First-principles data

## AlGa3ZnMgO8 [R3m, No. 160]
BLYP results
remark: doubtful: it includes the strain energy of another functional's geometry
ΔH_mix relative to Zn2Ga3AlO8 (R-3m) and Mg2Ga3AlO8 (R-3m): -2.801 meV/atom